Sn2SeTe (R-3m, #166) was studied in DFT-LDA, where its volume equals 27.7 Å³ per atom.